DFT results

gas-phase reaction Ti(NH2)(OMe)3 → Ti(OMe)3 + NH2; ωB97M-V//PBE0-D3(BJ) (remark: not checked against measurements); bond dissociation enthalpy at 298 K 325.4 kJ/mol; Gibbs energy of reaction at 298 K and 1 bar 269 kJ/mol; Gibbs energy of reaction at 500 K and 1 bar 230 kJ/mol; Gibbs energy of reaction at 700 K and 1 bar 192 kJ/mol
NbCl5 adsorbed on bare Ru(0001), coverage 0.99 per nm², intact; r2SCAN+rVV10; deformation energy of the surface 0.30 eV; deformation energy of the adsorbate 2.68 eV; interaction energy of the deformed adsorbate and surface -7.60 eV; nonlocal dispersion term of the adsorption energy -0.96 eV; zero-point energy change on adsorption 0.01 eV; highest harmonic wavenumber of the adsorbate 353 cm-1
Si(100)-(2×1) slab with one OH at the same end of every dimer in a row and one H at the opposite end, surface Si atom (bonded to H and 2 Si, and to C of the adsorbate; 1.4 Å below the adsorbate-free surface's top heavy atom) beside reacted HCOOH (inserted into a surface Si-Si bond), adsorbed at a surface density of 0.85 × 10¹⁴ per cm²; PBEsol ΔSCF on r2SCAN+rVV10 geometries (remark: other products may be lower); core-level Si 2p3/2 binding energy (from the vacuum level of the adsorbate-free surface, calibrated to one measured line) 104.09 eV; core-level Si 2p3/2 binding-energy shift (relative to the substrate's own line) 0.38 eV
cyclo-CCCHCHCHCH_ads at the Rh(111) surface; rev-vdW-DF2; shortest bond from adsorbate C to surface Rh 2.02 Å; longest C-C bond length within the adsorbate 1.42 Å
monoclinic HfO2 in P21/c, no. 14, Hf-site Mo (Mo_Hf), spin-polarized, total moment 1 μB at charge state +1 and 2 μB at charge state 0; HSE06 + one-dimensional multiphonon theory (remark: other routes probably dominate; such values missed their lab check badly, and real capture can be far faster); direct multiphonon capture cross-section at 300 K (electron capture at charge +1) 2.1e-23 cm²; direct multiphonon capture cross-section at 150 K (electron capture at charge +1) 3.2e-24 cm²; direct multiphonon capture cross-section at 450 K (electron capture at charge +1) 2.5e-22 cm²; direct multiphonon capture coefficient at 300 K (electron capture at charge +1) 2e-16 cm³/s; activation energy of the capture cross-section near 300 K (electron capture at charge +1) 0.13 eV
Si0.5Ge0.5(100)(2×1) at 1 ML H coverage (one H on each dimer atom), reaction Ge-H* + Si2H6 → Ge-SiH2(SiH3)* + H2, slab cell with a surface area of 1.22 nm²; optB88-vdW//r2SCAN+rVV10 (remark: not checked against measurements; one random arrangement of the alloy); reaction energy (from the separated reactants to the adsorbed products) -0.62 eV; reaction energy (from the separated reactants to the separated products) -0.58 eV; desorption energy of the gaseous product 0.04 eV
V_O-2H complex in a-InGaZnO with In:Ga:Zn = 1:1:4, EF − E_CBM = 0, vs. ½O2 and ½H2; HISS (remark: a learned potential made the glass; not checked against measurements); standard deviation over sites of the formation energy (charge +2) 0.35 eV; standard deviation over sites of the formation energy (charge 0) 0.45 eV
Cu(111) (clean surface), C atom (bonded to 3 H and Si; one of 3 alike) of intact adsorbed SiMe3Cl, adsorbed at a surface density of 1.14 × 10¹⁴ per cm²; r2SCAN on r2SCAN+rVV10 geometries (remark: the hole is probably overscreened in this small cell); Bader charge of C (with the core hole, counting its charge) -1.46 e; adsorbate's gain of Bader electrons with the core hole (which overstates the charge transfer) 0.31
gaseous Rh(OMe)2⁺, singlet, rearranged, cation of: dimethoxorhodium; ωB97X-D3(BJ); zero-point energy 2.091 eV
gaseous pyridine, C atom (bonded to H and 2 C; the lower in binding energy of 2 such; one of 2 alike), free gas-phase molecule; PBEsol ΔSCF on r2SCAN+rVV10 geometries; core-level C 1s binding energy (from the vacuum level, calibrated to one measured line) 290.81 eV; core-level C 1s binding-energy shift (relative to C bonded to 4 H in gaseous CH4) -0.03 eV
amorphous SiO2 with 4.1 OH per nm², reaction O-H* + MoCl5 → O-MoCl4* + HCl at a full inhibitor layer of ethanol (bound by EtOH + OH* → C2H5O* + H2O; 3.4 per nm²), less one molecule per cell,, 1.45 nm² cell; r2SCAN+rVV10 (remark: not checked against measurements; from a constrained structure, not a true saddle; one patch of a glass that a learned potential made; the slab has a lower form); transition-state energy (relative to the separated reactants) -0.36 eV; activation barrier (from the adsorbed state) 0.72 eV; shift of the transition-state energy by the inhibitor (inhibited less uninhibited surface, each at its best site) 0.05 eV
reaction 1/2 [NiCl2]2(g) + 8 SiH2Cl2(g) → NiSi2(s) + 6 SiHCl3(g) + 5 H2(g); optB88-vdW//rev-vdW-DF2 (remark: this method missed its lab check, putting depositions too far uphill); electronic reaction energy -3.68 eV; reaction free energy with each gas at 1 bar (200 °C) -4.51 eV; reaction free energy with each gas at 1 bar (300 °C) -4.65 eV; reaction free energy with each gas at 1 bar (400 °C) -4.79 eV
cubic GaAs in F-43m, no. 216, under [211] uniaxial tensile stress; DFT (PBEsol) (remark: the same calculation in r2SCAN missed its lab check); ideal tensile strength (first peak of the true stress) 13.0 GPa
amorphous In-Ga-Zn-O (In:Ga:Zn = 3:1:1), O atom (neighbours In at 2.05 Å (which has 5 O), In at 2.25 Å (5 O), In at 2.27 Å (5 O), In at 2.32 Å (6 O)), sample 1, generated by quenching, no defect introduced, smeared by 1 eV, energy axis anchored to the peak position measured for ZnO; r2SCAN with half a core hole (remark: such values missed their lab check; a learned potential made the glass); onset of the O K-edge absorption (where the cross-section reaches 0.25 Mb) 531.35 eV; centroid of the O K-edge absorption (over 528 to 548 eV) 538.22 eV; peak energy of the O K-edge absorption (1st of 3 peaks) 533.6 eV; peak energy of the O K-edge absorption (2nd of 3 peaks) 537.9 eV; peak energy of the O K-edge absorption (3rd of 3 peaks) 545.7 eV
cubic Pt in Fm-3m, no. 225, Ru_Pt at the (111) intrinsic stacking fault; r2SCAN meta-GGA (remark: this method missed its lab check); change in the fault energy per 1% of sites (estimated for a dilute random solution) -2.7 mJ/m²
rutile TiO2 codoped with 2 Sc_Ti and 1 Mo_Ti per 8 f.u., lowest-energy config. found, stress = 0, s.g. Imm2, ideal-rutile axes a ≤ b; DFT (PBEsol) (remark: not checked against measurements; the cell is polar, so this may be a frozen ferroelectric's response; undoped rutile TiO2 comes out much too soft; includes local shifts around the defects); ionic polarization from formal charges 15.1 μC/cm²
gaseous LuOCl, name: chlorooxolutetium; binary-encounter-Bethe (BEB) theory on Hartree-Fock orbitals with an ωB97M-V threshold (remark: not checked against measurements; Hartree-Fock's electronic state may differ from DFT's); total electron-impact ionization cross section at 70 eV 9.44 Å²; total electron-impact ionization cross section at 100 eV 9.32 Å²; total electron-impact ionization cross section at 200 eV 7.75 Å²; total electron-impact ionization cross section at 500 eV 4.95 Å²; total electron-impact ionization cross section at 1000 eV 3.21 Å²
cubic SiC in F-43m, no. 216, As_C at the (111) intrinsic stacking fault, q = +1, with respect to the same defect in the bulk on the polar fault's low-energy side; PBEsol on rescaled r2SCAN geometries (VASP) (remark: not checked against measurements; uncertain by about 0.01 eV from the potential step across the fault); site energy (0.3 Å from the fault's middle towards the anion face, in hexagonal stacking) 0.129 eV; site energy (2.2 Å from the fault's middle towards the cation face, in hexagonal stacking) -0.022 eV; site energy (4.7 Å from the fault's middle towards the cation face, in cubic stacking) -0.042 eV
[Zn(C2H7NO)(OH)(H2O)]⁺ in aqueous solution, distorted tetrahedral, singlet, ligand bound by 1 alcohol OH and 1 amine N, protonated at coordinated alcohol O; ligand, in any protonation state: ethanolamine; B3LYP-D4/C-PCM with no outer waters; bond length from Zn to the ligand's amine N 2.040 Å; bond length from Zn to the ligand's alcohol OH 2.126 Å; bond length from Zn to hydroxide 1.876 Å; bond length from Zn to water 2.069 Å
Sc-doped polar orthorhombic Hf0.5Zr0.5O2 (Pca2₁) with Sc on 6.25% of cation sites and charge-compensating vacancies on 1.56% of O sites, biaxially strained (-2%) (111) film, one Hf15Zr15Sc2O63 special quasi-random supercell, monodomain state, direction 1 the long axis and direction 3 the polar axis, with P measured from fluorite; r2SCAN+rVV10 (remark: not checked against measurements); elastic constant C44 89 GPa; elastic constant C55 95 GPa; elastic constant C66 130 GPa
HfZrO4 in Pc, Si on Hf's site, polar orthorhombic phase, Hf and Zr in alternate (001) planes, charge 0, atom: O with 1 Si at 1.71 Å, 2 Zr at 2.17 to 2.37 Å and 1 Hf at 2.22 Å, 1.7 Å from the defect; HSE06 ΔSCF on r2SCAN geometries (remark: such values missed their lab check); core-level O 1s binding-energy shift (relative to the same site in the perfect crystal) 1.71 eV; core-level O 1s binding-energy shift (relative to the mean over O's sites in the perfect crystal) 1.47 eV
amorphous In-Ga-Zn-O (In:Ga:Zn = 2:1:1), Zn atom (bonded to 4 O; 3.60 Å from the defect) at interstitial H (charge -1; as a hydroxyl; nearest metals Ga at 2.4 Å, In at 2.7 Å, In at 2.9 Å, Zn at 2.9 Å and In at 3.1 Å); r2SCAN meta-GGA (remark: not checked against measurements; a learned potential made the glass; the structure isn't a minimum in HSE06; it may ionize in a larger cell; metals trap two of the electrons, and in HSE06 such forms are almost never as stable as charge +1; includes a lasting rearrangement of the glass; without the cell's charged background, about 0.2 eV higher per unit of positive charge; with the core hole its sign may differ); initial-state Zn 1s binding-energy shift (relative to its element's mean in the defect-free film) 0.12 eV; initial-state Zn 1s binding-energy shift (relative to the same atom without the defect) -0.04 eV
silicon-rich amorphous SiN:H containing 13 at.% hydrogen (modeled as Si52N56H16), reaction Si-H + HF → Si-F + H2 of one molecule with one Si-H bond, at one 1.47 Å bond picked as typical, with the attacked Si bonded to 1 H and 3 N, and the leaving H to 1 Si, at the transition state; r2SCAN+rVV10 (remark: the glass is a bond-switching model); imaginary wavenumber with the rest of the glass held still 750 cm-1; distance from the attacked Si to the leaving H 1.65 Å; distance from the attacked Si to the molecule's F 2.07 Å; distance from the molecule's F to the transferred H 1.18 Å; distance from the leaving H to the transferred H 0.99 Å
H loss from CH3CH2CH3* to give CH3CH2CH2* and H* on the Si-terminated (210) facet of HfSi (axis convention b < c < a); rev-vdW-DF2; C-H distance in the transition state (breaking bond) 1.66 Å; magnitude of the transition state's imaginary frequency (rigid slab) 968 cm-1; net Bader charge on the adsorbate in the transition state -0.55 e; zero-point correction to the forward barrier -0.17 eV
interstitial O in amorphous InGaZnO4, charge 0, as a peroxide ion, with O bonded to Zn at 2.05 Å, Ga at 2.07 Å, and O bonded to Ga at 1.95 Å, Zn at 2.10 Å, In at 2.28 Å; r2SCAN meta-GGA (remark: a learned potential made the glass); O-O bond length 1.529 Å; highest harmonic wavenumber of the defect's atoms, with the host held 811 cm-1; mean Bader charge of that O -0.73 e
hydroxylated monoclinic ZrO2(-111), with 4.5 bridging OH per nm², carrying the product of Mo(CO)6 → Mo(CO)5* + CO, reaction Mo(CO)5* + H2 → Mo(CO)5(H2) (which leaves the surface), 1.33 nm² cell, gas at 10 Pa; transition-state theory on ωB97M-V//r2SCAN+rVV10 (remark: not checked against measurements); log10 of the net rate per site in s⁻¹, ignoring competing reactions (150 °C) -6.2; log10 of the net rate per site in s⁻¹, ignoring competing reactions (250 °C) -4.4; log10 of the net rate per site in s⁻¹, ignoring competing reactions (350 °C) -3.1; log10 of the net rate per site in s⁻¹, ignoring competing reactions (450 °C) -2.2
gaseous ZrF4 in the saturated vapor over solid ZrF4, framework structure, space group P42/m, 8 formula units per primitive cell; r2SCAN+rVV10//rev-vdW-DF2 (remark: the same calculation in rev-vdW-DF2 missed its lab check on differences between like compounds; melting and decomposition are ignored); mole fraction (at the temperature where the vapor pressure is 1 Torr) 1
aqueous [Co(C6H6O7)(H2O)3], octahedral, quartet, ligand bound by 1 alcohol OH and 2 carboxyl O, protonated at carboxyl O and coordinated alcohol O; ligand, in any protonation state: citrate; ωB97M-V/SMD//B3LYP-D4 with no outer waters; Wiberg bond order from Co to the ligand's carboxyl O 0.20; Wiberg bond order from Co to the ligand's alcohol OH 0.14; lowest Wiberg bond order from Co to water 0.14; highest Wiberg bond order from Co to water 0.15
hexagonal MoSi2, Ru interstitial defect (Ru_i); DD-RSH-CAM; distance from the Ru atom to its nearest neighbour, Si (charge -2) 2.11 Å
amorphous In-Ga-Zn oxide (In:Ga:Zn = 5:1:3), O atom (bonded to 2 In and 2 Zn at 1.92 to 2.21 Å), defect-free, quenched sample 1; LAK on r2SCAN geometries (remark: such values missed their lab check; a learned potential made the glass); quadrupole coupling C_Q of ¹⁷O 0.99 MHz
gaseous BClI2, name: chlorodiiodoborane; ωB97M-V//ωB97X-D3(BJ); change in the cation's energy on relaxing from the neutral's geometry (the cation is rearranged) -0.31 eV; change in the anion's energy on relaxing from the neutral's geometry -0.38 eV
tetragonal Rh2CaGe2 in I4/mmm, no. 139, at the r2SCAN equilibrium geometry; HSE06 + Boltzmann transport with a constant mean free path (remark: the same calculation in r2SCAN missed its lab check; the mean Hall coefficient's sign depends on the scattering that is assumed); apparent carrier density from the size of the mean Hall coefficient at 295 K 12.2 ×10²² cm⁻³; Hall mobility at 295 K per nm of mean free path 0.276 cm²/(V s)